Simulation summary

| Crystal | Symmetry | System | Functional | Remark | Result |
|---|---|---|---|---|---|
| Cr2Ta2C3 | P-1, #2 | Zr_Ta defect, 1 in 10 | r2SCAN meta-GGA | - | density of states within about 0.4 eV of the Fermi level 0.471 states/eV per atom |
| LaPtPdGa2 | Cmme, #67 | Au_Pt defect, 1 in 6 | r2SCAN meta-GGA | - | density of states within about 0.4 eV of the Fermi level 0.575 states/eV per atom |
| LaPt3Cu2 | P6/mmm, #191 | neutral Pt_i defect, 36-atom cell | HISS | - | density of states within about 0.4 eV of the Fermi level 0.318 states/eV per atom |
| Hf4TaSe10 | P-3m1 | Bi substituting for Hf (site 1 of 2), 25% Bi | r2SCAN+rVV10 | - | density of states within about 0.4 eV of the Fermi level 0.281 states/eV per atom |
| Sc3In5 | Cmmm | - | r2SCAN meta-GGA | - | density of states within about 0.4 eV of the Fermi level 0.571 states/eV per atom |
| La4SnPb3O4 | I4mm | - | rev-vdW-DF2 | doubtful | density of states within about 0.4 eV of the Fermi level 0.277 states/eV per atom |
| Nb2W4Mo3 | P-3m1, #164 | neutral W_Mo defect (next to 8 W), 36-atom cell | BLYP | - | density of states within about 0.4 eV of the Fermi level 0.509 states/eV per atom |
| Th3P4-type La3Se4 | - | P_Se defect, 6.25% P | HISS | - | density of states within about 0.4 eV of the Fermi level 0.427 states/eV per atom |
| WNi9Sn2 | P4/mmm | Zn substituting for Sn, 1 in 8 | DFT (PBEsol) | - | density of states within about 0.4 eV of the Fermi level 0.730 states/eV per atom |
| HfNi6Sn | P4/mmm, #123 | neutral Sn_Hf defect, 32-atom cell | r2SCAN meta-GGA | - | density of states within about 0.4 eV of the Fermi level 0.619 states/eV per atom |
| Pt2Cu4Al9 | R3 | Pb substituting for Pt (site 2 of 2), 1 in 4 | HSE12s | - | density of states within about 0.4 eV of the Fermi level 0.239 states/eV per atom |
| ordered VW0.5Mo0.5Si4 | P2/m, #10 | Nb_V defect (site 2 of 2), 1 in 4 | BLYP | - | density of states within about 0.4 eV of the Fermi level 0.316 states/eV per atom |
| HfRuRhIn | F-43m, #216 | - | HSE06 hybrid DFT | - | density of states within about 0.4 eV of the Fermi level 0.114 states/eV per atom |
| FeCoSi | P-62m, #189 | neutral Fe_Co defect, 27-atom cell | AM05 | - | density of states within about 0.4 eV of the Fermi level 0.901 states/eV per atom; spin polarisation near the Fermi level -54.81 %; net spin moment of the cell 26.11 μB; largest spin moment on one atom 2.384 μB |
| Ti2NbB4 | Immm, #71 | neutral V_Nb defect, 35-atom cell | r2SCAN meta-GGA | - | density of states within about 0.4 eV of the Fermi level 0.371 states/eV per atom |
| ordered W0.5Mo0.5STe | P2_1/m, #11 | Sb_Mo defect, 1 in 4 | r2SCAN+D3(BJ) | - | density of states within about 0.4 eV of the Fermi level 0.342 states/eV per atom |